DFT results

formula  case  theory  remark  result
R3m phase of InGaZnO$_4$ with aluminum impurities occupying 4% of the gallium lattice sites (4.9×10²⁰ per cm³)  Ga and Zn ordered into separate layers, periodic impurities in the neutral charge state, lattice vectors from r2SCAN before doping, SOC off  TASK on r2SCAN geometries  not checked against measurements  calculated forbidden energy gap of the dopant-free host 2.669 eV; calculated gap between occupied and unoccupied bands of the doped supercell at the sampled k-points 2.693 eV
an O vacancy holding one H in amorphous InGaZnO4 (cooled at 270 K/ps)  mean over sites  DD-PBE0  a learned potential made the glass; not checked against measurements; in r2SCAN it would probably ionise first at some sites  ΔE‡ of the lowest-barrier hop from H on metal to hydroxyl, defect charge +1 1.40 eV; minimum one-step diffusion barrier for H hopping between metal neighbors in the +1 charge state 1.49 eV
BOC(CF$_3$)(CHC(CF$_3$)(O))* → hfac* + B* on the Rh(211) surface  hfac: hexafluoroacetylacetonate  harmonic transition-state theory on r2SCAN+rVV10//rev-vdW-DF2  the same calculation in rev-vdW-DF2 missed its lab check on barriers; the barrier may be too low, as DFT didn't follow the whole path; the slab's lower magnetic state isn't used  log₁₀ of the forward rate constant k$_f$ (s⁻¹) at 200 °C -2.6; log₁₀ of the forward rate constant k$_f$ (s⁻¹) at 300 °C 0.2; log₁₀ of the forward rate constant k$_f$ (s⁻¹) at 400 °C 2.2; log10 of the reverse rate constant in s⁻¹ at 300 °C, per site at unit coverages 3.9
amorphous mixed oxide of indium, gallium and zinc in the atomic proportions 1:1:2  In atom (bonded to 4 O at 2.03 to 2.09 Å), non-defective cell, melt-quench realization 4  HSE06 on r2SCAN geometries  such values missed their lab check, which had only other elements; a learned potential made the glass  ¹¹⁵In NQCC (C_Q) 129 MHz